## O vacancy in the near-interface region of crystalline monoclinic ZrO2(001) on amorphous SiO2, site in the amorphous SiO2 film, 4.9 Å off interface 1, CN = 2 (Si)
HSE06 results
remark: one site in one model; shallow levels aren't counted
stable charge with the Fermi level at the VBM of monoclinic ZrO2: 2 e
stable charge with the Fermi level at the CBM of monoclinic ZrO2: 0.00 e